Computed values

## Sr₂MoW₃S₁₂ (C2, no. 5)
PBEsol results
energy of mixing from SrW2S6 and SrMo2S6 in the C2/m structure: -0.774 meV/atom